Simulation summary

Within r2SCAN+rVV10, ZnTiN2 (space group Pna21) is found to have a formation enthalpy of -1.11 eV per atom.